First-principles data

With r²SCAN, we obtain for Co2Pd4P (space group P4/mmm) a shear modulus of 68 GPa and a Young's modulus of 182 GPa.

With r²SCAN+rVV10, we obtain for SnZnMn₂ (space group Cmcm) a shear modulus of 30 GPa and a Young's modulus of 80 GPa.

Calculations on Ir₂TiBa₄O₁₂ (space group R3̄m) with r²SCAN yield a shear modulus of 22 GPa and a Young's modulus of 61 GPa.

With r²SCAN+rVV10, we obtain for Li2Si2O5·10H2O (space group Cc) a shear modulus of 13 GPa and a Young's modulus of 33 GPa.

With r²SCAN+U, we obtain for FeTiO3 (space group Cc) a shear modulus of 73 GPa and a Young's modulus of 192 GPa.

Calculations on PdRu₃Fe₄ (space group P6̄m2) with r²SCAN yield a shear modulus of 88 GPa and a Young's modulus of 229 GPa.

With r²SCAN+U, we obtain for ScAl2Mo3O9 (space group P-3) a shear modulus of 91 GPa and a Young's modulus of 238 GPa.

With r²SCAN, we obtain for Co₄GeSi₃ (space group R3) a shear modulus of 119 GPa and a Young's modulus of 304 GPa.

Calculations on SrSnGe3 (space group R-3m) with r²SCAN+rVV10 yield a shear modulus of 32 GPa and a Young's modulus of 80 GPa.

With r²SCAN, we obtain for Co16Ni8Au3 (space group P-3m1) a shear modulus of 55 GPa and a Young's modulus of 151 GPa.

With r²SCAN+U+rVV10, we obtain for MoTiF₈ (space group P3̄) a shear modulus of 13 GPa and a Young's modulus of 33 GPa.

With r²SCAN+U, we obtain for V₃ZnO₇ (space group Pnma) a shear modulus of 38 GPa and a Young's modulus of 98 GPa.